Calculated properties

* O on 1L 1T-HfS2 (one adsorbed atom): rev-vdW-DF2 (remark: not checked against measurements; the adatom is metastable, as it's lower once it enters or rearranges the surface) adsorption energy relative to the free atom (negative = bound) -4.093 eV
* cleavage of the Si-N bond in Si(NHSiH3)2(NH2)-NHSiH3 (Si3N4 cluster model) by aqueous HF in the presence of H3PO4, associative mechanism, 3 additional explicit waters, preformed etchant complex at 1 mol/L: ωB97M-V/SMD//B3LYP-D4 (remark: this method missed its lab check; ωB97M-V's Si-N barriers are far below those from measured etch rates) ΔG‡(25 °C, largest rise from reactants or any earlier minimum) 28.9 kJ mol⁻¹, log10 of the per-bond transition state theory rate in s⁻¹ at 25 °C with 1 M preformed etchant complex 7.7
* ZnO (zinc oxide), Ir replacing Zn, charge 0, spin 3/2, about C3v symmetry, nucleus: Ir with 4 O at 2.13 to 2.15 Å, part of the defect and with the most spin: PBEsol on HSE06 geometries (remark: transition-metal guests' couplings missed their lab check; the orbital term is left out, and may be large; the isotropic part lacks core polarization) anisotropic ¹⁹³Ir hyperfine constant b (A∥ = a + 2b) 0.79 MHz
* amorphous indium gallium zinc oxide with an atomic ratio of In:Ga:Zn = 1:3:6, O atom (bonded to 1 Ga and 3 Zn; 3.09 Å from the defect) at an O vacancy (charge +2; the missing O was bonded to 2 Ga and 1 Zn; nearest metals Ga at 1.6 Å, Ga at 2.0 Å, Zn at 2.4 Å, Ga at 3.3 Å and Zn at 3.3 Å): DFT-r2SCAN (remark: not checked against measurements; a learned potential made the glass; includes a lasting rearrangement of the glass; without the cell's charged background, about 0.2 eV higher per unit of positive charge; with the core hole its sign may differ) initial-state ΔBE(O 1s) vs. the O mean in the defect-free film 0.50 eV, defect-induced initial-state shift in the O 1s binding energy of the same atom 0.10 eV
* Si0.5Ge0.5(001)-2×1 (clean), band of the Si-H stretch of SiH3 bonded to Si (the higher in wavenumber of 2 such; 2 modes per cell) at the reacting site after the step Si2H6(g) → Si2H5* + H* (at the two atoms of one dimer (bare Si and bare Si)), A_cell = 2.5 nm²: rev-vdW-DF2 (remark: the product may have lower forms) intensity-weighted average harmonic wavenumber 2136 1/cm
* 2H-MoS2 (P63/mmc) substitutionally doped with ruthenium to 7.7×10²⁰ cm⁻³ (4.17% of the molybdenum sites), layered bulk, q = 0 dopants in a periodic supercell, cell fixed at the host r2SCAN+rVV10 lattice, dopant site mm2, spin-orbit coupling not included: r2SCAN on r2SCAN+rVV10 geometries (remark: not checked against measurements; another form is close in energy, and other methods may prefer it; the valence band edge is ill-defined) theoretical mean energy of the second-lowest impurity band in the gap above the valence band edge 0.89 eV, theoretical bottom of impurity band 2 in the band gap, counted from lowest, above the valence-band edge 0.73 eV, theoretical E_top of the second-lowest in-gap impurity band − E_VBM 0.97 eV, band filling of the second-lowest impurity band inside the gap 0.0 %, share on Ru of the second-lowest impurity band in the gap 25 %, weight on atoms neighboring Ru of the second-lowest impurity band in the band gap 13 %
* clean (111)B surface of GaAs with 2×2 reconstruction, reaction SiH4(g) → SiH3* + H* (dissociative adsorption) at two atoms of one trimer (bare As and bare As), lateral cell area of 1.66 nm²: HSE06-D3(BJ)//r2SCAN+rVV10 (remark: not checked against measurements; other bonds change too) overall reaction energy, from the separated reactants to the product 1.09 eV
* bare InP(110), reaction WF6 → WF5* + F* (dissociative adsorption), 1.47 nm² cell: r2SCAN+rVV10 (remark: not checked against measurements) precursor-state adsorption energy before reaction (negative = bound) -0.86 eV, overall reaction energy, from the separated reactants to the product -0.47 eV